- m-HfO₂(-111) surface with mixed hydroxylation, 2.3 bridging and 2.3 terminal OH per nm², reaction O-H* + WF6 → O-WF5* + HF (first ligand exchange), 1.31 nm² supercell: RPBE//r2SCAN+rVV10 (remark: not checked against measurements; other bonds change too) E_ads before reaction (negative = bound) -0.19 eV, reaction energy after desorption of the gaseous product, relative to the separated reactants -0.65 eV, E(adsorbed products) − E(separated reactants), before desorption -0.15 eV